Computed values

| formula | symmetry | method | result |
|---|---|---|---|
| Rb2ThI6 | Fm-3m | r2SCAN+rVV10 | formation energy -1.55 eV per atom |
| FeAsO₄ | P2₁/c, No. 14 | r2SCAN+U | shear modulus 126 GPa; Young's modulus 317 GPa |
| RhRuLi₃ | R3m, No. 160 | r2SCAN | volume 14.0 Å³ per atom |
| WTiC₂ | P6₃/mmc, No. 194 | r2SCAN | density 10.50 g/cm³; energy above competing phases -9 meV/atom; cohesive energy 7.57 eV/atom; states at Fermi level 0.09 per eV per atom |